Calculated properties

Mn2WAl (space group Fm-3m) / r²SCAN / reflectance at 450 nm: 49 % / reflectance at 550 nm: 45 % / reflectance at 633 nm: 48 % / reflectance at 650 nm: 48 %
La₄BiTe₃ (space group I4/mmm) / r2SCAN+rVV10 / reflectance at 450 nm: 27 % / reflectance at 550 nm: 22 % / reflectance at 633 nm: 24 % / reflectance at 650 nm: 24 %
Nb₄ZnSnC₂ (space group P6̄m2) / r²SCAN / reflectance at 450 nm: 45 % / reflectance at 550 nm: 48 % / reflectance at 633 nm: 50 % / reflectance at 650 nm: 51 %
Ta5Ga4 (space group P63/mcm) / r²SCAN / reflectance at 450 nm: 48 % / reflectance at 550 nm: 52 % / reflectance at 633 nm: 56 % / reflectance at 650 nm: 57 %
Pd5Pt5Cu2 (space group C2/m) / r²SCAN / reflectance at 450 nm: 67 % / reflectance at 550 nm: 72 % / reflectance at 633 nm: 75 % / reflectance at 650 nm: 75 %
LaAu₃Al₂ (space group Cmcm) / r²SCAN / reflectance at 450 nm: 50 % / reflectance at 550 nm: 52 % / reflectance at 633 nm: 52 % / reflectance at 650 nm: 53 %
silver indium selenide (AgInSe₂) (space group R3m) / r2SCAN+rVV10 / reflectance at 450 nm: 25 % / reflectance at 550 nm: 24 % / reflectance at 633 nm: 25 % / reflectance at 650 nm: 24 %
Sr₄Au₉Al₁₃ (space group P6̄m2) / r²SCAN / reflectance at 450 nm: 50 % / reflectance at 550 nm: 55 % / reflectance at 633 nm: 65 % / reflectance at 650 nm: 66 %
Tl₃Pb₄ (space group I4/mmm) / r²SCAN / reflectance at 450 nm: 72 % / reflectance at 550 nm: 72 % / reflectance at 633 nm: 70 % / reflectance at 650 nm: 70 %
LiEuGe₂ (space group Pnma) / r²SCAN / reflectance at 450 nm: 40 % / reflectance at 550 nm: 38 % / reflectance at 633 nm: 37 % / reflectance at 650 nm: 37 %
Pa₃PuO₈ (space group Pm3̄m) / r2SCAN+U / reflectance at 450 nm: 12 % / reflectance at 550 nm: 12 % / reflectance at 633 nm: 12 % / reflectance at 650 nm: 11 %
Y₄CAsS₂ (space group I4/mmm) / r²SCAN / reflectance at 450 nm: 25 % / reflectance at 550 nm: 28 % / reflectance at 633 nm: 32 % / reflectance at 650 nm: 32 %
ZrPd₈Al₂ (space group C2/m) / r²SCAN / reflectance at 450 nm: 56 % / reflectance at 550 nm: 54 % / reflectance at 633 nm: 54 % / reflectance at 650 nm: 54 %
ScTaPd6 (space group P4/mmm) / r²SCAN / reflectance at 450 nm: 61 % / reflectance at 550 nm: 64 % / reflectance at 633 nm: 60 % / reflectance at 650 nm: 59 %
HfNi₄As₂ (space group P4₂/mnm) / r²SCAN / reflectance at 450 nm: 43 % / reflectance at 550 nm: 45 % / reflectance at 633 nm: 45 % / reflectance at 650 nm: 46 %
Ra2AmIrO6 (space group Fm-3m) / r²SCAN / reflectance at 450 nm: 14 % / reflectance at 550 nm: 8 % / reflectance at 633 nm: 1 % / reflectance at 650 nm: 0.0 %
PuNi (space group Cmcm) / r²SCAN / reflectance at 450 nm: 59 % / reflectance at 550 nm: 57 % / reflectance at 633 nm: 58 % / reflectance at 650 nm: 58 %
Y₄PdCu₃ (space group Pmm2) / r²SCAN / reflectance at 450 nm: 44 % / reflectance at 550 nm: 55 % / reflectance at 633 nm: 60 % / reflectance at 650 nm: 62 %
Ta₂NiGe (space group P2₁/m) / r²SCAN / reflectance at 450 nm: 44 % / reflectance at 550 nm: 47 % / reflectance at 633 nm: 49 % / reflectance at 650 nm: 50 %
ordered Hf₀.₅Ti₁.₅Pd (space group P4mm) / r²SCAN / reflectance at 450 nm: 60 % / reflectance at 550 nm: 59 % / reflectance at 633 nm: 64 % / reflectance at 650 nm: 64 %
La₄RhPTe₂ (space group P2/m) / r2SCAN+rVV10 / reflectance at 450 nm: 37 % / reflectance at 550 nm: 37 % / reflectance at 633 nm: 35 % / reflectance at 650 nm: 35 %
Ca₃YAl₈ (space group P3m1) / r²SCAN / reflectance at 450 nm: 57 % / reflectance at 550 nm: 57 % / reflectance at 633 nm: 56 % / reflectance at 650 nm: 56 %
La2Rh3Ir2B4 (space group Fmmm) / r²SCAN / reflectance at 450 nm: 45 % / reflectance at 550 nm: 49 % / reflectance at 633 nm: 50 % / reflectance at 650 nm: 52 %
Zr₄Zn₂N (space group Fd3̄m) / r²SCAN / reflectance at 450 nm: 52 % / reflectance at 550 nm: 52 % / reflectance at 633 nm: 52 % / reflectance at 650 nm: 53 %